Simulation summary

rev-vdW-DF2 run on NH3* → NH2* + H* on acac-precovered Ir(111) (3.1 acac/nm²), 1.61 nm² cell, acac: acetylacetonate (remark: this method missed its lab check on clean surfaces' barriers; the layer rearranges into a lower form than its reference; the layer has a lower arrangement that the search missed; the search may have missed a lower arrangement of the layer) finished: reverse activation barrier from the separately adsorbed products = 0.46 eV
HSE06 hybrid DFT run on diamond cubic Si (Fd-3m), Ge on Si's site next to interstitial C, charge +1, spin 1/2, about Cs symmetry, nucleus: Si with 4 Si at 2.29 to 2.36 Å, 3.39 Å from the atom with the most spin, mean of 2 alike (remark: sensitive to the k-mesh; rough, as it's sensitive to the k-mesh; the isotropic part lacks core polarization) finished: principal ²⁹Si hyperfine value (smallest in size) = -26.8 MHz, principal ²⁹Si hyperfine value (middle in size) = -27.4 MHz, principal ²⁹Si hyperfine value (largest in size) = -45.0 MHz
ωB97M-V//ωB97X-D3(BJ) run on the gas-phase dissociation Ru(NMe2)⁺ → Ru⁺ + NMe2 (remark: not checked against measurements; a ground state's spin is unsure; an atom's spin-orbit lowering may be too small) finished: dissociation energy at 0 K = 2.46 eV
PBEsol on HSE06 geometries run on sinoite (Si2N2O), vacancy on the nitrogen sublattice (V_{N}), charge -2, spin 1/2, about C1 symmetry, nucleus: Si with 1 O at 1.69 Å, 2 N at 1.77 to 1.80 Å and 1 Si at 2.37 Å, 2.37 Å from the atom with the most spin finished: net spin on the atom (in its Voronoi cell) = 0.167 electrons
scalar-relativistic MP2 run on an isolated pair of neutral He atoms, lowest electronic state found, spin-unrestricted (remark: unlike r2SCAN's) finished: net number of unpaired spins (0.35 Å apart) = 2
PBE0-D3(BJ)//ωB97X-D3(BJ) run on gas-phase dissociation SnH2(vinyl) → SnH(vinyl) + H (remark: not checked against measurements) finished: bond dissociation energy at 0 K = 1.92 eV
HSE06 on r2SCAN+rVV10 geometries run on monoclinic (P21/c) Hf0.5Zr0.5O2 with Mg on 3.12% of the cation sites and compensating vacancies on 1.56% of the O sites, clamped to the polar phase's (001) plane at -3% biaxial strain, in its own lowest orientation, one quasi-random Zr16Hf15MgO63 cell (remark: not checked against measurements) finished: highest filled level relative to the polar Pca21 film's (aligned at the anions) = -0.07 eV, lowest empty level relative to the polar Pca21 film's (aligned at the anions) = -0.01 eV
DD-PBE0 run on self-trapped holes (a peroxide at charge +2) in amorphous In-Ga-Zn oxide (In:Ga:Zn = 5:1:3), on atoms within a few Å of an O site at the top of the valence band, originally bonded to Zn at 1.98 Å, Ga at 1.99 Å, Zn at 2.16 Å, In at 2.16 Å (remark: a learned potential made the glass; not checked against measurements, and a related check on crystals missed; one site in one model) finished: transition level below conduction band (+2/0) = 1.52 eV, transition level above valence band (+2/0) = 1.28 eV
RPBE run on NiAl (CsCl prototype), Σ5 (310)[001] symmetric tilt GB, Zn on Ni site, 1 solute atom per 0.78 nm² (remark: not checked against measurements) finished: Rice-Wang change in the work of separation per solute atom (negative if embrittling) (solute at its most stable site on either fracture surface) = -1.02 eV
ωB97M-V//ωB97X-D3(BJ) run on gaseous InH2(NH3), name: amminedihydridoindium (remark: not checked against measurements) finished: vertical ionization energy = 6.52 eV, adiabatic ionization energy = 5.58 eV, vertical electron affinity = 0.27 eV, adiabatic electron affinity (the anion is in loosely held pieces) = 1.02 eV, anion vertical detachment energy (the anion is in loosely held pieces) = 1.91 eV
r2SCAN + Kubo-Greenwood on PBEsol geometries run on cubic ZrN (zirconium nitride) (Fm-3m), randomly distributed H_N substitutional defects, c = 12.0/100 per lattice site, or 24% relative to N sites only, static ions, directional average (remark: not checked against measurements) finished: residual resistivity = 154 μΩ cm, residual resistivity per defect concentration = 13 μΩ cm per % of sites
optB88-vdW//rev-vdW-DF2 run on chd adsorbed on Rh(111) precovered with 1.9 acac per nm², 1.57 nm² cell, acac: acetylacetonate, chd: 1,3-cyclohexadiene (remark: the same calculation in rev-vdW-DF2 missed its lab check on clean surfaces; the clean surface's cell may differ in width) finished: change in adsorption energy from the clean surface (positive if weaker) = 0.33 eV